[DFT-HSE06] ordered Hf0.5Zr0.5O2 [P2_1, No. 4], rhodium replacing hafnium, alloy with ordered site occupancies: highest thermodynamically stable charge state = 2 e, q_min (lowest stable charge state) = -5 e